First-principles data

SrBr(H2O)6⁺ (aq), seven-coordinate pentagonal bipyramid, singlet spin state by ωB97M-V/SMD//B3LYP-D4 with no outer waters => Wiberg index for the strontium–bromine bond 0.14, Wiberg index of the strontium–water bond 0.05